4H-SiC in P63mc, Mg on Si's site next to vanadium (V, which isn't a vacancy) on Si's site, 4H polytype, charge -2, spin 1/2, on the quasi-cubic site of Si and the quasi-cubic site of Si, about C1 symmetry, nucleus: Si with 4 C at 1.81 to 1.90 Å, 3.1 Å from the atom with the most spin
functional: HSE06
remark: the isotropic part lacks core polarization
principal ²⁹Si hyperfine value (smallest in size): -24.5 MHz
principal ²⁹Si hyperfine value (middle in size): -25.1 MHz
principal ²⁹Si hyperfine value (largest in size): -29.9 MHz

diamond cubic silicon in Fd-3m, complex formed by a substitutional Te atom and interstitial O, charge +1, spin 1/2, about Cs symmetry, nucleus: Si with 3 Si at 2.32 to 2.35 Å and 1 Te at 2.68 Å, with the most spin, mean of 2 alike
functional: HSE06
remark: probably depends on the cell's size; the isotropic part lacks core polarization
principal ²⁹Si hyperfine value (smallest in size): -14.6 MHz
principal ²⁹Si hyperfine value (middle in size): -14.7 MHz
principal ²⁹Si hyperfine value (largest in size): -54.8 MHz